crystal & symmetry & theory & remark & result \\
\hline
magnesium mercury oxide (Mg2HgO3) & C2/m & r²SCAN+D3(BJ) & - & volumetric mass density 7.410 g/cm^3; average nearest-neighbour interatomic distance 2.145 angstrom; lattice parameter a 16.34 angstrom; lattice parameter b 3.099 angstrom; lattice parameter c 5.589 angstrom; angle between the a and c axes of the conventional cell 109.7 ° \\
intermetallic V8CrW3 & C2/m & DFT-PBEsol & - & volumetric mass density 10.36 g/cm^3; average nearest-neighbour interatomic distance 2.537 angstrom; lattice parameter a 8.627 angstrom; lattice parameter b 6.007 angstrom; lattice parameter c 6.613 angstrom; angle between the a and c axes of the conventional cell 108.9 ° \\
ordered Cu2Sn0.5Ge0.5Te3 & Cm & DFT-r2SCAN & - & volumetric mass density 6.038 g/cm^3; average nearest-neighbour interatomic distance 2.585 angstrom; lattice parameter a 7.399 angstrom; lattice parameter b 12.83 angstrom; lattice parameter c 7.399 angstrom; angle between the a and c axes of the conventional cell 108.4 ° \\
RbInBr2 & C2/c & DFT-r2SCAN & - & volumetric mass density 3.880 g/cm^3; average nearest-neighbour interatomic distance 3.082 angstrom; lattice parameter a 10.11 angstrom; lattice parameter b 9.175 angstrom; lattice parameter c 8.196 angstrom; angle between the a and c axes of the conventional cell 125.8 ° \\
intermetallic Pu2TaRh9 & P-3m1 & DFT-PBEsol & - & volumetric mass density 14.83 g/cm^3; average nearest-neighbour interatomic distance 2.743 angstrom; lattice parameter a 5.513 angstrom; lattice parameter c 6.784 angstrom; mean interatomic distance between plutonium and its 12 nearest neighbouring atoms 2.765 angstrom; mean interatomic distance between tantalum and its 12 nearest neighbouring atoms 2.754 angstrom \\
ordered Mg0.375Zn0.625O & Pm & DFT-PBEsol & - & volumetric mass density 4.621 g/cm^3; average nearest-neighbour interatomic distance 1.970 angstrom; lattice parameter a 5.573 angstrom; lattice parameter b 3.252 angstrom; lattice parameter c 10.62 angstrom; angle between the a and c axes of the conventional cell 99.56 ° \\
intermetallic Ni5AgAu2In16 & I222 & DFT-r2SCAN & - & volumetric mass density 9.240 g/cm^3; average nearest-neighbour interatomic distance 2.726 angstrom; lattice parameter a 9.355 angstrom; lattice parameter b 9.360 angstrom; lattice parameter c 10.80 angstrom; mean interatomic distance between silver and its 10 nearest neighbouring atoms 2.854 angstrom \\
Pt3TiS3Te4Se & Cm & r²SCAN+D3(BJ) & - & volumetric mass density 7.957 g/cm^3; average nearest-neighbour interatomic distance 2.497 angstrom; lattice parameter a 23.59 angstrom; lattice parameter b 3.744 angstrom; lattice parameter c 6.322 angstrom; angle between the a and c axes of the conventional cell 99.74 ° \\
CuHg2GaTeS3 & Cm & DFT-r2SCAN & - & volumetric mass density 6.499 g/cm^3; average nearest-neighbour interatomic distance 2.407 angstrom; lattice parameter a 8.191 angstrom; lattice parameter b 7.993 angstrom; lattice parameter c 7.188 angstrom; angle between the a and c axes of the conventional cell 124.6 ° \\
Ba2AlGa3Se8 & Pm & DFT-r2SCAN & - & volumetric mass density 4.615 g/cm^3; average nearest-neighbour interatomic distance 2.546 angstrom; lattice parameter a 6.276 angstrom; lattice parameter b 11.47 angstrom; lattice parameter c 6.512 angstrom; angle between the a and c axes of the conventional cell 118.8 ° \\
intermetallic ZnAg4 & Immm & DFT-r2SCAN & - & volumetric mass density 9.909 g/cm^3; average nearest-neighbour interatomic distance 2.827 angstrom; mean interatomic distance between zinc and its 12 nearest neighbouring atoms 2.844 angstrom \\
Al4GaInCdLa & P4mm & DFT-r2SCAN & - & volumetric mass density 5.161 g/cm^3; average nearest-neighbour interatomic distance 2.752 angstrom; lattice parameter a 4.684 angstrom; lattice parameter c 7.976 angstrom; mean interatomic distance between gallium and its 5 nearest neighbouring atoms 2.609 angstrom; mean interatomic distance between indium and its 5 nearest neighbouring atoms 2.716 angstrom \\
Lu2SbPO8 & P-42m & DFT-r2SCAN & - & volumetric mass density 7.699 g/cm^3; average nearest-neighbour interatomic distance 1.814 angstrom; lattice parameter a 5.330 angstrom; lattice parameter c 4.788 angstrom; mean interatomic distance between phosphorus and its 4 nearest neighbouring atoms 1.568 angstrom \\
intermetallic Nb4IrRhAl6 & P-3m1 & DFT-r2SCAN & - & volumetric mass density 7.445 g/cm^3; average nearest-neighbour interatomic distance 2.600 angstrom; lattice parameter a 5.186 angstrom; lattice parameter c 7.934 angstrom; mean interatomic distance between iridium and its 6 nearest neighbouring atoms 2.511 angstrom; mean interatomic distance between rhodium and its 6 nearest neighbouring atoms 2.489 angstrom \\
rhodium palladium platinum oxide (Rh4PdPt3O8) & R-3m & DFT-r2SCAN & - & volumetric mass density 10.68 g/cm^3; average nearest-neighbour interatomic distance 2.007 angstrom; lattice parameter a 6.027 angstrom; lattice parameter c 18.26 angstrom; mean interatomic distance between palladium and its 2 nearest neighbouring atoms 2.006 angstrom; mean interatomic distance between platinum and its 2 nearest neighbouring atoms 1.998 angstrom \\
Cd4PdZnPt6Y4 & Cm & DFT-r2SCAN & - & volumetric mass density 11.11 g/cm^3; average nearest-neighbour interatomic distance 2.771 angstrom; lattice parameter a 19.28 angstrom; lattice parameter b 4.584 angstrom; lattice parameter c 7.972 angstrom; angle between the a and c axes of the conventional cell 114.3 ° \\
HfTiRh6In4 & Amm2 & DFT-r2SCAN & - & volumetric mass density 11.03 g/cm^3; average nearest-neighbour interatomic distance 2.719 angstrom; lattice parameter a 6.803 angstrom; lattice parameter b 4.384 angstrom; lattice parameter c 13.15 angstrom; mean interatomic distance between titanium and its 8 nearest neighbouring atoms 2.697 angstrom \\
intermetallic CoNi2Ga & P4/mmm & DFT-PBEsol & - & volumetric mass density 9.280 g/cm^3; average nearest-neighbour interatomic distance 2.484 angstrom; mean interatomic distance between cobalt and its 12 nearest neighbouring atoms 2.497 angstrom; mean interatomic distance between nickel and its 12 nearest neighbouring atoms 2.497 angstrom \\
CSn2Pb & Pmn21 & DFT-r2SCAN & - & volumetric mass density 7.178 g/cm^3; average nearest-neighbour interatomic distance 2.228 angstrom; lattice parameter a 3.534 angstrom; lattice parameter b 7.117 angstrom; lattice parameter c 8.402 angstrom; nearest-neighbor distance averaged over Pb atoms 2.342 angstrom \\
Zn2Ca2PS2Cl & Imm2 & DFT-r2SCAN & - & volumetric mass density 3.280 g/cm^3; average nearest-neighbour interatomic distance 2.477 angstrom; lattice parameter a 5.193 angstrom; lattice parameter b 5.699 angstrom; lattice parameter c 11.68 angstrom; mean interatomic distance between calcium and its 6 nearest neighbouring atoms 2.779 angstrom \\
intermetallic Np2TaRh9 & P-3m1 & DFT-PBEsol & - & volumetric mass density 14.54 g/cm^3; average nearest-neighbour interatomic distance 2.753 angstrom; lattice parameter a 5.536 angstrom; lattice parameter c 6.805 angstrom; mean interatomic distance between neptunium and its 12 nearest neighbouring atoms 2.778 angstrom; mean interatomic distance between tantalum and its 12 nearest neighbouring atoms 2.759 angstrom \\
scandium zinc germanide (Sc2Zn3Ge) & Fmmm & DFT-r2SCAN & - & volumetric mass density 5.805 g/cm^3; average nearest-neighbour interatomic distance 2.608 angstrom; lattice parameter a 6.518 angstrom; lattice parameter b 8.537 angstrom; lattice parameter c 14.75 angstrom; mean interatomic distance between germanium and its 3 nearest neighbouring atoms 2.481 angstrom \\
SnFeAg2Se2S2 & Pc & DFT-PBEsol & not the ground state & volumetric mass density 5.398 g/cm^3; average nearest-neighbour interatomic distance 2.365 angstrom; lattice parameter a 6.709 angstrom; lattice parameter b 7.061 angstrom; lattice parameter c 10.39 angstrom; angle between the a and c axes of the conventional cell 130.0 ° \\
Fe12GaGe3 & Imm2 & DFT-PBEsol & - & volumetric mass density 8.548 g/cm^3; average nearest-neighbour interatomic distance 2.488 angstrom; lattice parameter a 5.088 angstrom; lattice parameter b 8.300 angstrom; lattice parameter c 8.811 angstrom; mean interatomic distance between germanium and its 12 nearest neighbouring atoms 2.555 angstrom \\
intermetallic Ta2Mn3Ni & P63/mmc & DFT-r2SCAN & - & volumetric mass density 12.70 g/cm^3; average nearest-neighbour interatomic distance 2.462 angstrom; lattice parameter a 4.690 angstrom; lattice parameter c 8.034 angstrom; mean interatomic distance between nickel and its 12 nearest neighbouring atoms 2.606 angstrom \\
barium manganese copper silicide (Ba4MnCuSi6) & Fmm2 & DFT-r2SCAN & not the ground state & volumetric mass density 4.457 g/cm^3; average nearest-neighbour interatomic distance 2.762 angstrom; lattice parameter a 8.422 angstrom; lattice parameter b 10.13 angstrom; lattice parameter c 14.61 angstrom; mean interatomic distance between copper and its 3 nearest neighbouring atoms 2.409 angstrom \\
ordered Ca2Co2Si0.5Ge0.5N & C2/m & DFT-r2SCAN & - & volumetric mass density 4.345 g/cm^3; average nearest-neighbour interatomic distance 2.084 angstrom; lattice parameter a 7.121 angstrom; lattice parameter b 8.775 angstrom; lattice parameter c 7.122 angstrom; angle between the a and c axes of the conventional cell 115.7 ° \\
intermetallic IrNi6Cu3Ag2 & Immm & DFT-PBEsol & - & volumetric mass density 10.96 g/cm^3; average nearest-neighbour interatomic distance 2.506 angstrom; lattice parameter a 3.622 angstrom; lattice parameter b 7.168 angstrom; lattice parameter c 11.10 angstrom; mean interatomic distance between copper and its 12 nearest neighbouring atoms 2.549 angstrom \\
intermetallic Pd2CoNiSn8 & I4/mmm & DFT-r2SCAN & - & volumetric mass density 8.357 g/cm^3; average nearest-neighbour interatomic distance 2.715 angstrom; lattice parameter a 6.285 angstrom; lattice parameter c 12.88 angstrom; mean interatomic distance between nickel and its 8 nearest neighbouring atoms 2.709 angstrom; mean interatomic distance between cobalt and its 8 nearest neighbouring atoms 2.699 angstrom \\
HfCu2Se2S & P21/m & DFT-r2SCAN & - & volumetric mass density 6.828 g/cm^3; average nearest-neighbour interatomic distance 2.348 angstrom; lattice parameter a 6.177 angstrom; lattice parameter b 3.753 angstrom; lattice parameter c 10.41 angstrom; angle between the a and c axes of the conventional cell 92.32 ° \\
Fe2Rh8PtAuGa4 & I4/mmm & DFT-PBEsol & - & volumetric mass density 12.17 g/cm^3; average nearest-neighbour interatomic distance 2.593 angstrom; lattice parameter a 5.646 angstrom; lattice parameter c 13.75 angstrom; mean interatomic distance between gold and its 12 nearest neighbouring atoms 2.757 angstrom; mean interatomic distance between platinum and its 12 nearest neighbouring atoms 2.737 angstrom \\
Cu2MgSiTe4 & Pmn21 & DFT-HSE06 & - & volumetric mass density 5.114 g/cm^3; average nearest-neighbour interatomic distance 2.572 angstrom; lattice parameter a 8.634 angstrom; lattice parameter b 7.359 angstrom; lattice parameter c 7.051 angstrom; mean interatomic distance between tellurium and its 4 nearest neighbouring atoms 2.636 angstrom \\